- Heusler Co2ZrSn: DFT-r2SCAN rms displacement along one axis at 298 K (Co) 0.072 Å, rms displacement along one axis at 298 K (Zr) 0.059 Å, rms displacement along one axis at 298 K (Sn) 0.062 Å
- La4Cu4O4Se3S (space group P4mm): DFT-r2SCAN strongest infrared line 304 cm-1, strongest infrared line's intensity 5388 km/mol, total infrared intensity 10791 km/mol, highest polar longitudinal frequency 545 cm-1